| Crystal | Case | Functional | Remark | Si 2p3/2 core-level binding energy (CLBE, from the surface's pre-adsorption vacuum level, aligned to one measured peak) [eV] | Si 2p3/2 core-level shift with respect to the substrate line [eV] |
|---|---|---|---|---|---|
| bare β-Si3N4(0001) | surface Si atom (bonded to 3 N, and to O of the adsorbate; 0.3 Å below the adsorbate-free surface's top heavy atom) beside reacted Mo(CO)6 (split into C5MoO5 (on N and Si) and CO (on N and Si)), coverage 0.67 per nm² | PBEsol ΔSCF on r2SCAN+rVV10 geometries | its lab check passed, but had no case like this; the surface is metastable, as it has a lower form; other products may be lower | 106.93 | 0.20 |
| clean Si(111) 2×2, adatom/rest-atom reconstructed | surface Si atom (bonded to 3 Si, and to Cl of the adsorbate; 0.3 Å above the adsorbate-free surface's top heavy atom) beside reacted BCl3 (split into BCl2 (on Si) and Cl (on Si)), adsorbed at an areal density of 0.65/nm² | PBEsol ΔSCF on r2SCAN+rVV10 geometries | its lab check passed, but had no case like this; the real surface's full reconstruction is left out; other products may be lower | 105.32 | 1.09 |